{"compound": "Cs2Bi2O5", "space_group": "P1", "method": "r2SCAN meta-GGA", "bulk modulus [GPa]": 27}
{"compound": "Au3GaAl2", "space_group": "P21/m", "system": "(11-1) surface", "method": "RPBE", "RPBE-calculated nitrogen adsorption energy ΔE_N* [eV]": 0.86}
{"compound": "B2 Nb3", "space_group": "#127", "system": "(301) slab", "method": "r2SCAN meta-GGA", "surface energy σ [J m⁻²]": 3.22}
{"compound": "Al2 Cu1 Rh1", "space_group": "#67", "method": "r2SCAN meta-GGA", "formation energy from the elements [eV per atom]": -0.75}